DFT results

HSE06 on r²SCAN geometries run on a-InGaZnO4 at a low density of 5.24 g/cm³, In atom (neighbours O at 2.06, 2.08, 2.09, 2.15 and 2.16 Å; nearest metal Ga at 2.93 Å; 4.96 Å from the defect) at an O vacancy holding one H (charge 0; as H on metal; the missing O was bonded to 1 In, 1 Ga and 1 Zn; nearest metals Ga at 1.9 Å, Zn at 2.3 Å, In at 2.3 Å, Zn at 2.7 Å and In at 3.2 Å) (remark: not checked against measurements; a learned potential made the glass; it may ionize in a larger cell; this method's Ga and In couplings were 30 to 70% too small in two measured radicals; the isotropic part lacks core polarization; this form is never the stable one in HSE06) finished: isotropic hyperfine constant A_iso of ¹¹⁵In = 40.4 MHz, ¹¹⁵In HFCC (smallest-magnitude principal component) = 40.1 MHz, second-strongest principal hyperfine coupling to the indium-115 nucleus = 40.4 MHz, largest-magnitude principal value of the ¹¹⁵In hyperfine tensor = 40.7 MHz